Calculated properties

formula; symmetry; theory; remark; energy relative to the composition-weighted average of Ti4CoRh and Ti4FeRh in their P4/mmm forms [meV/atom]
intermetallic Ti8FeCoRh2; I4/mmm, No. 139; WC; doubtful: it includes the strain energy of another functional's geometry; 0.771